With r²SCAN+U+rVV10, we obtain for LiFeI4 (P-42c) a Curie–Weiss temperature of -62 K.
With r²SCAN+U, we obtain for MoNbSnO6 (P4_2nm) a Curie–Weiss temperature of -51 K.
Calculations on TcCdCl6 (P-31m) with r²SCAN+rVV10 yield a Curie–Weiss temperature of -39 K.
With r²SCAN+U, we obtain for MoZnTlF6 (Imma) a Curie–Weiss temperature of -3.3 K.
Calculations on Mn2Na2Cl7 (C2/m) with r²SCAN+U+rVV10 yield a Curie–Weiss temperature of 775 K.
With r²SCAN+U+rVV10, we obtain for Re2CoO8 (P-3m1) a Curie–Weiss temperature of 15 K.
With r²SCAN, we obtain for Gd2SBr2 (R-3m) a Curie–Weiss temperature of -144 K.
Calculations on titanium monotelluride (TiTe) (P6_3/mmc) with r²SCAN yield a Curie–Weiss temperature of -212 K.
When ZnCr2O4 (Fd-3m) is measured, the Curie-Weiss temperature is -390 K (spinel, magnetic susceptibility). Calculations on ZnCr2O4 (Fd-3m) with r²SCAN+U yield a Curie–Weiss temperature of -141 K.
With r²SCAN, we obtain for CrSeS (P-3m1) a Curie–Weiss temperature of -1020 K.
Calculations on Co3NiMgO8 (R-3m) with r²SCAN+U yield a Curie–Weiss temperature of -121 K.
Calculations on Ti4Cr2Ba2O13 (C2/m) with r²SCAN+U yield a Curie–Weiss temperature of -38 K.
With r²SCAN, we obtain for Ag2PdGaF6 (P-1) a Curie–Weiss temperature of -0.20 K.
With r²SCAN, we obtain for VGd4O4Se4 (C2/m) a Curie–Weiss temperature of -18 K.
Calculations on Cu3CaO4 (Cmmm) with r²SCAN yield a Curie–Weiss temperature of -198 K.
With r²SCAN+U, we obtain for KCr(C2O4)2·2H2O (C2/m) a Curie–Weiss temperature of -0.84 K.